Simulation summary

gas-phase ion-pair formation e⁻ + Sn(tBu)(NMe2)2 → Sn(tBu)(NMe2)⁻ + NMe2⁺ (rearranged) + e⁻ by r2SCAN-D4//ωB97X-D3(BJ) (remark: not checked against measurements) => thermodynamic threshold energy at 0 K 6.42 eV